First-principles data

When P substituting for N in beta-silicon nitride (at the N site with 3 Si neighbors (average distance 1.74 Å), spin moment 0 μB in the 0 charge state and 1 μB in the -1 charge state) is calculated with HSE06 + one-dimensional multiphonon theory (remark: one charge is never the lowest (negative U); from an extrapolated curve; such values missed their lab check badly, and real capture can be far faster), the direct multiphonon capture cross-section at 300 K (electron capture at charge 0) is 3.7e-17 cm², the direct multiphonon capture cross-section at 150 K (electron capture at charge 0) is 5.2e-18 cm², the direct multiphonon capture cross-section at 450 K (electron capture at charge 0) is 1.4e-16 cm², the direct multiphonon capture coefficient at 300 K (electron capture at charge 0) is 5.1e-10 cm³/s and the activation energy of the capture cross-section near 300 K (electron capture at charge 0) is 0.09 eV.
When Pt substituting for Si in 4H-silicon carbide (space group P6_3mc) (hexagonal Si site, spin moment 2 μB in charge state 0 and 3 μB in charge state -1) is calculated with DD-r²SCAN + one-dimensional multiphonon theory with HSE06 coupling (remark: the spin is unsure; from an extrapolated curve; other routes probably dominate; such values missed their lab check badly, and real capture can be far faster), the direct multiphonon capture cross-section at 300 K (hole capture at charge -1) is 3.8e-23 cm².
We ran HISS + one-dimensional multiphonon theory with HSE06 coupling on Ti substituting for Hf in monoclinic hafnium oxide (space group P2_1/c) (total spin moment of 1 μB in the +1 charge state and 0 μB in the 0 charge state) (remark: the host also self-traps holes; from an extrapolated curve; near or past the s-wave limit, so it only shows fast capture; such values missed their lab check badly, and real capture can be far faster) and found that its direct multiphonon capture cross-section at 300 K (hole capture at charge 0) is 1.2e-14 cm².
When interstitial Ru in wurtzite GaN (space group P63mc) (net spin 1 μB at charge +1 and 0 μB at charge 0, in a metastable form at charge +1) is calculated with r²SCAN + one-dimensional multiphonon theory with HSE06 coupling (remark: one charge is never the lowest (negative U); the spin is unsure; other routes probably dominate; such values missed their lab check badly, and real capture can be far faster), the direct multiphonon capture cross-section at 300 K (electron capture at charge +1) is 7.9e-15 cm² and the direct multiphonon capture cross-section at 300 K (hole capture at charge 0) is 6.1e-23 cm².
We ran HISS + one-dimensional multiphonon theory with HSE06 coupling on a vacancy of O in InGaZnO4 (space group P2/m) (with its cations ordered, on the O site with 3 In + 1 Zn neighbours at a mean 2.12 Å, net spin 1 μB at charge +1 and 0 μB at charge 0, in a metastable form at charge 0) (remark: one charge is never the lowest (negative U); one vibration describes it poorly; near or past the s-wave limit, so it only shows fast capture; such values missed their lab check badly, and real capture can be far faster) and found that its direct multiphonon capture cross-section at 300 K (electron capture at charge +1) is 5.2e-12 cm².